First-principles data

formula & space group & method & remark & top optical phonon [cm⁻¹] \\
\hline
selenium trioxide (SeO₃) & P2₁/c & rVV10 & without LO-TO splitting & 966 \\